Computed values

## gaseous Hmmp, name: 1-methoxy-2-methyl-2-propanol
ωB97X-D3(BJ) results
vibrational zero-point energy: 4.635 eV

## gaseous OsS⁺, sextet, cation of: osmium monosulfide
ωB97X-D3(BJ) results
remark: a ground state's spin is unsure
vibrational zero-point energy: 0.034 eV
harmonic vibrational wavenumber: 545 cm^-1

## gaseous 4-MeOC6H4NH2, name: 4-methoxyaniline
ωB97X-D3(BJ) results
vibrational zero-point energy: 4.112 eV

## gaseous IrCl3⁺, doublet, cation of: iridium trichloride
ωB97X-D3(BJ) results
remark: a ground state's spin is unsure
vibrational zero-point energy: 0.102 eV

## gaseous ZnF(acac), name: (acetylacetonato)fluorozinc
ωB97X-D3(BJ) results
vibrational zero-point energy: 3.141 eV

## gaseous LaO, name: lanthanum monoxide
ωB97X-D3(BJ) results
vibrational zero-point energy: 0.052 eV
harmonic vibrational wavenumber: 837 cm^-1

## gaseous GaMe(CF3)⁺, singlet, cation of: methyl(trifluoromethyl)gallium
ωB97X-D3(BJ) results
vibrational zero-point energy: 1.365 eV

## gaseous GaH2Me⁻, doublet, anion of: dihydrido(methyl)gallium
ωB97X-D3(BJ) results
vibrational zero-point energy: 1.266 eV
minimum harmonic frequency ω_min: 145 cm^-1
highest harmonic frequency ω_max: 3104 cm^-1

## gaseous GaMe2F⁻, doublet, anion of: fluorodimethylgallium
ωB97X-D3(BJ) results
vibrational zero-point energy: 1.951 eV

## gaseous MoF5Cl⁻, doublet, anion of: chloropentafluoromolybdenum
ωB97X-D3(BJ) results
vibrational zero-point energy: 0.322 eV
minimum harmonic frequency ω_min: 98 cm^-1
highest harmonic frequency ω_max: 684 cm^-1

## gaseous AlH(OH)2, name: hydridodihydroxoaluminium
ωB97X-D3(BJ) results
vibrational zero-point energy: 0.934 eV
minimum harmonic frequency ω_min: 238 cm^-1
highest harmonic frequency ω_max: 3969 cm^-1

## gaseous SnCl2I2⁺, doublet, cation of: dichlorodiiodotin
ωB97X-D3(BJ) results
vibrational zero-point energy: 0.106 eV
minimum harmonic frequency ω_min: 57 cm^-1
highest harmonic frequency ω_max: 456 cm^-1

## gaseous AlH2F⁻, doublet, anion of: fluorodihydridoaluminium
ωB97X-D3(BJ) results
vibrational zero-point energy: 0.370 eV

## gaseous Ga(OEt)3, name: triethoxogallium
ωB97X-D3(BJ) results
vibrational zero-point energy: 5.784 eV

## gaseous IrBr4⁻, triplet, anion of: iridium tetrabromide
ωB97X-D3(BJ) results
vibrational zero-point energy: 0.087 eV
minimum harmonic frequency ω_min: 13 cm^-1
highest harmonic frequency ω_max: 267 cm^-1

## gaseous GaH2(NMe3)⁻, singlet, anion of: dihydrido(trimethylamine)gallium
ωB97X-D3(BJ) results
vibrational zero-point energy: 3.613 eV

## gaseous IrCl2Br2, name: dibromodichloroiridium
ωB97X-D3(BJ) results
remark: a ground state's spin is unsure
vibrational zero-point energy: 0.109 eV
minimum harmonic frequency ω_min: 50 cm^-1
highest harmonic frequency ω_max: 403 cm^-1

## gaseous NiCp(OH), name: (cyclopentadienyl)(hydroxo)nickel
ωB97X-D3(BJ) results
vibrational zero-point energy: 2.647 eV

## gaseous HfCl3(NHMe)⁺, doublet, cation of: trichloro(methylamido)hafnium
ωB97X-D3(BJ) results
vibrational zero-point energy: 1.521 eV

## gaseous Si2H4⁻, doublet, anion of: disilene
ωB97X-D3(BJ) results
vibrational zero-point energy: 0.796 eV
minimum harmonic frequency ω_min: 202 cm^-1
highest harmonic frequency ω_max: 2052 cm^-1

## gaseous AlMe2(vinyl)⁺, doublet, cation of: dimethyl(vinyl)aluminium
ωB97X-D3(BJ) results
vibrational zero-point energy: 3.013 eV

## gaseous Sn(OtBu)2⁻, doublet, anion of: bis(tert-butoxo)tin
ωB97X-D3(BJ) results
vibrational zero-point energy: 6.801 eV

## gaseous SiH2(OH)2, name: dihydroxysilane
ωB97X-D3(BJ) results
vibrational zero-point energy: 1.250 eV
minimum harmonic frequency ω_min: 249 cm^-1
highest harmonic frequency ω_max: 3924 cm^-1

## gaseous SiCl2(OH)⁺, singlet, cation of: dichloro(hydroxo)silicon
ωB97X-D3(BJ) results
vibrational zero-point energy: 0.505 eV
minimum harmonic frequency ω_min: 196 cm^-1
highest harmonic frequency ω_max: 3837 cm^-1

## gaseous SeCl, name: selenium monochloride
ωB97X-D3(BJ) results
vibrational zero-point energy: 0.029 eV
harmonic vibrational wavenumber: 467 cm^-1

## gaseous InMe(vinyl)⁻, singlet, anion of: methyl(vinyl)indium
ωB97X-D3(BJ) results
vibrational zero-point energy: 2.001 eV

## gaseous SbCl2(SH)⁻, doublet, anion of: dichloro(sulfanyl)antimony
ωB97X-D3(BJ) results
vibrational zero-point energy: 0.304 eV
minimum harmonic frequency ω_min: 58 cm^-1
highest harmonic frequency ω_max: 2752 cm^-1

## gaseous Ge(SiH3)2⁺, doublet, cation of: bis(silyl)germanium
ωB97X-D3(BJ) results
vibrational zero-point energy: 1.342 eV

## gaseous TiCl3(OMe)⁺, doublet, cation of: trichloro(methoxo)titanium
ωB97X-D3(BJ) results
vibrational zero-point energy: 1.262 eV

## gaseous TeMeCl⁺, doublet, cation of: chloro(methyl)tellurium
ωB97X-D3(BJ) results
vibrational zero-point energy: 1.030 eV
minimum harmonic frequency ω_min: 110 cm^-1
highest harmonic frequency ω_max: 3190 cm^-1

## gaseous Zn(allyl)⁺, singlet, cation of: (allyl)zinc
ωB97X-D3(BJ) results
vibrational zero-point energy: 1.914 eV

## gaseous YMe2(OH), name: hydroxodimethylyttrium
ωB97X-D3(BJ) results
vibrational zero-point energy: 2.138 eV